amorphous SiO2 of low density, one Xe atom, at one cell's bottleneck, in a ring of 8 Si and 8 O atoms, centred 2.7 Å from the nearest atom of the undisturbed glass, closest contact Xe to O 3.03 Å / transition-state theory on r2SCAN+rVV10 (remark: not checked against measurements; the glass is a bond-switching model; uncertain by an order of magnitude or more; a real film may be far more permeable) / log10 of that cell's dilute-gas permeability in mol/(m s Pa) at 200 °C: -18.7 / log10 of that cell's dilute-gas permeability in mol/(m s Pa) at 400 °C: -17.4 / log10 of that cell's dilute-gas permeability in mol/(m s Pa) at 900 °C: -16.0
hydrogenated amorphous silicon carbonitride (SiCN:H) with 21% H (modelled as Si46N32C26H28), one CH4 molecule / transition-state theory on r2SCAN on r2SCAN+rVV10 geometries (remark: not checked against measurements; the glass is a bond-switching model; for the intact gas, which may also react with the glass; uncertain by an order of magnitude or more; a real film may be far more permeable) / log10 permeability in mol/(m s Pa) at 25 °C (dilute-gas limit, median of 5 cells): -72.3 / log10 permeability in mol/(m s Pa) at 200 °C (dilute-gas limit, median of 5 cells): -51.4 / log10 permeability in mol/(m s Pa) at 400 °C (dilute-gas limit, median of 5 cells): -40.8
hydrogenated amorphous carbon (a-C:H) with 36% H (modelled as C96H54), one H2 molecule / transition-state theory on r2SCAN on r2SCAN+rVV10 geometries (remark: the same calculation in r2SCAN+rVV10 missed its lab check on average over such films; the glass is a bond-switching model; uncertain by an order of magnitude or more; a real film may be far more permeable) / log10 permeability in mol/(m s Pa) at 25 °C (dilute-gas limit, median of 5 cells): -27.0 / log10 permeability in mol/(m s Pa) at 200 °C (dilute-gas limit, median of 5 cells): -21.9 / log10 permeability in mol/(m s Pa) at 400 °C (dilute-gas limit, median of 5 cells): -19.3
phosphosilicate glass with one P to eight Si (modelled as Si32P4O74), one HF molecule / transition-state theory on PBE0-D3(BJ) on r2SCAN+rVV10 geometries (remark: not checked against measurements; the glass is a bond-switching model; uncertain by an order of magnitude or more; a real film may be far more permeable; in some cells a lower path may be missing) / log10 permeability in mol/(m s Pa) at 200 °C (dilute-gas limit, median of 5 cells): -16.3 / log10 permeability in mol/(m s Pa) at 400 °C (dilute-gas limit, median of 5 cells): -15.7 / log10 permeability in mol/(m s Pa) at 900 °C (dilute-gas limit, median of 5 cells): -15.0